Simulation summary

- (112̄0)-oriented VMgN₂ surface (space group R3̄m), 7.2-Å-thick slab: HSE06 theoretical energy band gap 0.00 eV
- GeS₂O₈ (space group C2/m), Cl atom occupying an O lattice site (Cl(O)) (site 3 of 3), site fraction 1/24: r²SCAN+D3(BJ) M_tot per cell 1 μ_B, largest local spin magnetic moment μ_spin 0.250 μ_B
- Zn₄Cd₄SSe₇ (space group P3m1): r²SCAN a-axis length 4.126 Å, unit cell dimension c 27.44 Å
- Sc3Pd2Zn, (110) film, about 9 Å thick: GGA-PBEsol electron work function 3.64 eV
- MnTe₂ (manganese ditelluride) (space group Cmcm), neutral Te-on-Mn antisite (Te(Mn)), supercell of 24 atoms, under manganese-rich conditions: PET-OMat-S (machine-learned potential) (remark: doubtful: it includes the strain energy of another functional's geometry) formation energy E_f 1.75 eV
- Pb2CdSSe2 (space group I4mm): r²SCAN E_form -0.66 eV/atom
- GaZr₂N (space group R3m), neutral missing Ga atom (v(Ga)), 28-atom cell, μ_i = μ_i(pure element): r²SCAN formation energy E_f 2.91 eV
- Mo4MgAl19 (space group P1), middle pair: HSE03 density of states within about 0.4 eV of the Fermi energy 0.164 states/eV per atom
- PtCu₃RuTa (space group R3m): r²SCAN bulk modulus 232 GPa
- Ga5AlP4Sb2 (space group Pmm2), Si substituting for Sb, 1 in 8: HSE06 (remark: doubtful: it includes the strain energy of another functional's geometry) energy of substitution 0.92 eV
- CsCl-type LaAg (space group Pm-3m), Pd substituting for Ag, 1 in 16: optB88-vdW density of states within about 0.4 eV of the Fermi energy 1.144 states/eV per atom
- ordered HgSe₀.₄Te₀.₆ (space group I4̄m2): GGA-PBEsol (remark: without LO-TO splitting) maximum zone-center phonon frequency (no LO-TO splitting) 153 1/cm
- LiAgAl2Se4 (space group I-4), Sn substituting for Al (site 2 of 2), 1 in 8: GGA-PBEsol (remark: doubtful) M_tot per cell 0.096 μ_B, largest local spin magnetic moment μ_spin 0.016 μ_B
- LuYO₃ (space group Cm), Ti atom occupying a Lu lattice site (Ti(Lu)) (site 2 of 3), site fraction 1/6: GGA-PBEsol energy of substitution 2.54 eV
- MoW₆Ta₅ (space group Immm): rev-vdW-DF2 density of states within about 0.4 eV of the Fermi energy 0.605 states/eV per atom
- CuGeO₃ (copper germanate), 2D sheet: HSE12 theoretical largest gap near E_F 4.534 eV, theoretical energy gap between occupied and unoccupied states 4.534 eV, largest local spin magnetic moment μ_spin 0.786 μ_B
- (110)-oriented Au₄NiY₅ surface (space group P4/mmm), 5.0-Å-thick slab: r²SCAN mean NN distance 2.812 Å, film thickness measured between the outermost atomic centers 2.621 Å, shortest interatomic distance 2.578 Å
- Al₃NiRh₂ (space group P4/mmm): OFR2 (remark: doubtful: it includes the strain energy of another functional's geometry) E_form -0.92 eV/atom
- In₃PdIr₂Mg₃, (101̄0) thin film, ca. 13 Å thick, in the ordered crystal's own setting, outermost In sites occupied by Ga: r²SCAN density of states within about 0.2 eV of the Fermi energy 0.364 states/eV per atom
- Nb₃Sr₂KO₉ (space group P3̄m1): GGA-PBEsol density of states within about 0.4 eV of the Fermi energy 0.201 states/eV per atom
- MoO₂Cl₂ (molybdenum(VI) dichloride dioxide), 2D sheet: HSE12s ionization potential 9.25 eV
- BiSc₂Te (space group R3̄m): HSE06 density of states within about 0.4 eV of the Fermi energy 0.444 states/eV per atom
- MgLiBN₂ (space group I4̄m2): HSEsol theoretical E_g^dir 4.545 eV
- (100)-oriented Zn₂AuMn surface (space group I4̄m2), 6.0-Å-thick slab: vdW-DF2 electron work function 4.10 eV